Simulation summary

Formula, Symmetry, Functional, Remark, Mixing energy relative to CaBaHf₂O₆ and CaBaZr₂O₆ in the Amm2 structure [meV atom⁻¹]
CaBaHfZrO₆, Pm, PBEsol, doubtful: the cell and its end members may not have kept one structure, 0.603